We ran SG4 on C substituting for N in Zr5Ge3N [P63/mcm] (1 in 4) and found that its N(E) within ~0.4 eV of E$_F$ is 0.482 states/eV per atom.
When V$_2$MoB$_4$(100) [Immm, no. 71] (6.0 Å thick film) is calculated with HSE06, the N(E) within ~0.2 eV of E$_F$ is 0.315 states/eV per atom.
When a neutral lanthanum-on-calcium antisite defect (La$_\text{Ca}$) in Ca$_2$La$_4$As$_3$N$_2$ [I4/mmm, no. 139] (supercell of 33 atoms) is calculated with HSE12, the N(E) within ~0.4 eV of E$_F$ is 0.196 states/eV per atom.
When CaCdPH(11$\bar{2}$0) [P6$_3$mc, no. 186] (10.5 Å thick film) is calculated with r²SCAN+D3(BJ)-ATM, the ionisation energy is 4.45 eV.
When Tl$_2$CSe$_2$S [Cc, no. 9] is calculated with PBEsol, the enthalpy of formation is 0.06 eV atom⁻¹.
We ran PBEsol+DMFT on Ti$_3$TaCoAl$_5$(110) [P4mm, no. 99] (4.0 Å thick film) and found that its maximum long-time d-shell magnetic moment in the paramagnetic phase is 0.692 Bohr magnetons, its largest unscreened (instantaneous) d-shell local moment is 1.750 Bohr magnetons and its effective mass enhancement is 1.760.
When Ta$_2$Rh(100) [I4/mcm, no. 140] (12.5 Å thick film) is calculated with r2SCAN, the E$_{surf}$ is 2.73 J m⁻².
When SrLa$_4$Se$_5$(110) [I4/mmm, no. 139] (9.1 Å thick film) is calculated with HSEsol, the workfunction is 2.25 eV.
We ran r²SCAN+SOC on Ta$_3$WMo$_2$ [Cmmm, no. 65] and found that its enthalpy of formation is -0.09 eV atom⁻¹.
We ran HSE06+D3(BJ) on phosphorus replacing selenium (P$_\text{Se}$) (site 1 of 3) in TiSn$_4$S$_7$Se$_3$ [P3m1, no. 156] (16.7% P substitution) (remark: doubtful) and found that its net spin magnetic moment per cell is 0.125 Bohr magnetons and its highest spin magnetic moment among all atomic sites is 0.045 Bohr magnetons.
When a neutral missing selenium atom (v$_\text{Se}$) (site 2 of 2) in ordered CdS$_{0.5}$Se$_{0.5}$ [Pmm2, no. 25] (supercell of 24 atoms) is calculated with HSE06, the calculated largest E$_g$ near the Fermi energy is 1.525 eV and the calculated gap between the highest occupied and lowest unoccupied levels is 1.525 eV.
We ran PBEsol on Ag2GeSTe2 [Cmc21] and found that its enthalpy of formation is -0.06 eV atom⁻¹.
We ran BLYP on Au$_3$Zn$_2$Cu$_6$ [C2/m, no. 12] (remark: doubtful: it includes the strain energy of another functional's geometry) and found that its mixing enthalpy with respect to C2/m Au$_3$Cu$_8$ and C2/m Au$_3$Zn$_8$ is -45.64 meV atom⁻¹.
We ran r2SCAN on Mn substituting for Ge in GeS2 [I-42d] (1 in 10) and found that its substitution energy E$_{sub}$ is 0.45 eV.
We ran r²SCAN+rVV10 on zinc replacing aluminum (Zn$_\text{Al}$) in YGaAl$_2$ [P4/mmm, no. 123] (1 of 16 replaced) and found that its substitution energy E$_{sub}$ is 0.03 eV.
We ran optB88-vdW on a neutral tin-on-strontium antisite defect (Sn$_\text{Sr}$) (7-fold site) in Sr$_2$SnS$_3$Se [Ama2, no. 40] (supercell of 28 atoms) and found that its calculated largest E$_g$ near the Fermi energy is 2.034 eV and its calculated gap between the highest occupied and lowest unoccupied levels is 2.034 eV.